an O vacancy holding one H in amorphous In-Sn oxide (In:Sn = 1:1) (mean over sites, Fermi level at the conduction band minimum, against ½O2 and ½H2) was studied in HISS (remark: a learned potential made the glass; not checked against measurements; some of its traps are shallow in r2SCAN, and may ionise in a larger cell; at some sites another trap is over 1 eV lower), where its ΔEf (charge -1) equals 4.58 eV.
adsorbed atomic H on Al-terminated Al3Ti(110) precovered with 15.0 × 10¹⁴ F atoms/cm² (periodic surface cell of 1.4 square nanometres) was studied in RPBE//rev-vdW-DF2 (remark: the same calculation in rev-vdW-DF2 missed its lab check on clean surfaces; the surface itself rearranges; the layer has a lower arrangement that the search missed; may include a further rebuilding of the surface), where its formation energy relative to H2(g) equals -0.29 eV and its change in adsorption energy relative to the clean surface (positive = weaker binding) equals -0.31 eV.
Within r2SCAN, interstitial oxygen near the interface between amorphous HfO2 and the underlying amorphous In2O3 (d = 2.3 Å from interface 2 (a-In2O3 side), In_1O_1 neighbour shell at q = +2, In_3 at q = -2, EF = EV of a-In2O3, O2 molecule reservoir) (remark: one site in one model; not checked against measurements) is found to have a ΔEf, charge state 0 of 0.99 eV.
a Ge vacancy near the HfO2/Ge(001) interface (interface 1, HfO2 against the upper (001) face of Ge, 1.8 Å into the Ge, site bonded to 4 Ge, Fermi level set to the Ge valence-band maximum, relative to Ge) was studied in HSE06 (remark: one site in one model; includes a wider rearrangement of the stack; not converged with the cell's size; not checked against measurements), where its ΔEf, charge state +1 equals -1.22 eV, its ΔEf, charge state 0 equals 0.80 eV, its ΔEf, charge state -1 equals 0.85 eV, its ΔEf, charge state -2 equals 1.20 eV, its ΔEf, charge state -3 equals 3.28 eV and its ΔEf, charge state -4 equals 4.46 eV.
Ni(CH2CHCH2)Cp adsorbed on Al/Ni-terminated NiAl(110) precovered with 5.3 CH3 per nm² (0.94 nm² cell) was studied in optB88-vdW//rev-vdW-DF2 (remark: the same calculation in rev-vdW-DF2 missed its lab check on clean surfaces), where its formation energy w.r.t. Ni(CH2CHCH2)(C5H5)(g) equals -0.86 eV and its change in adsorption energy relative to the clean surface (positive = weaker binding) equals -0.16 eV.
CH3O on Ru(0001) precovered with C6H10 (2,3-dimethylbutadiene) at 1.3 per nm² (1.59 nm² cell, dmbd: 2,3-dimethylbutadiene) was studied in RPBE//rev-vdW-DF2 (remark: the same calculation in rev-vdW-DF2 missed its lab check on clean surfaces), where its formation energy relative to CH4(g), H2O(g) and H2(g) equals 1.28 eV.
a near-interface V_Ge for HfO2/SiO2 on Si0.5Ge0.5(001) with the in-plane lattice constant of Si (1.7 Å into the Si0.5Ge0.5 from interface 1, the upper (001) face of Si0.5Ge0.5 against SiO2, at a site bonded to 4 Si, Fermi level at the VBM of Si0.5Ge0.5, against Ge) was studied in r2SCAN (remark: one site in one model; a nearby site is lower; a lower state of another sort isn't counted; includes a wider rearrangement of the stack; not converged with the cell's size; not checked against measurements), where its ΔEf, charge state -2 equals 3.50 eV.
Within rev-vdW-DF2, O adatom on Rh(111) with 2.5 Me-amd per nm² preadsorbed (1.57 nm² cell, Me-amd: N,N'-dimethylacetamidinate) (remark: this method missed its lab check on clean surfaces) is found to have a formation energy ΔEf with respect to gaseous H2O and H2 of 0.16 eV.
Within r2SCAN, an H interstitial near where Al2O3 meets the (110) face of In0.5Ga0.5As (0.2 Å into the amorphous Al2O3 from interface 2, the lower (110) face of In0.5Ga0.5As against Al2O3, bonded to 1 As at charge +1, bonded to 1 Al + 1 Ga at charge -1, Fermi level at the VBM of In0.5Ga0.5As, against H2 molecules) (remark: one site in one model; not checked against measurements) is found to have a ΔEf, charge state +1 of -0.11 eV.
CH3CH2O on Mo(110) with 5.3 preadsorbed I atoms per nm² (periodic surface cell of 1.12 square nanometres) was studied in rev-vdW-DF2 (remark: this method missed its lab check on clean surfaces; the layer rearranges into a higher form than its reference, and a lower one may exist), where its formation energy relative to CH4(g), H2O(g) and H2(g) equals 0.46 eV and its change in adsorption energy relative to the clean surface (positive = weaker binding) equals 0.62 eV.
interstitial O in amorphous In-Zn oxide (In:Zn = 1:3) (at a site where it rests at charge 0 as a peroxide ion, with O bonded to Zn at 1.98 Å, Zn at 2.00 Å, and O bonded to Zn at 1.99 Å, In at 2.14 Å, Fermi level at the conduction band minimum, against ½O2) was studied in DD-PBE0 (remark: a learned potential made the glass; not checked against measurements, and a related check on crystals missed; one site in one model; includes a lasting rearrangement of the glass), where its ΔEf (charge -2) equals -0.91 eV.
fluorine interstitial defect in amorphous In-Ga-Zn oxide of metal composition In:Ga:Zn = 2:1:3 (site where it relaxes to a fluoride ion in the -1 charge state, d(F–Zn) = 2.09 Å, d(F–In) = 2.27, 2.37 Å, EF = EC, μ_F = ½E(F2)) was studied in DD-PBE0 (remark: a learned potential made the glass; not checked against measurements; one site in one model), where its ΔEf (charge -1) equals -3.56 eV.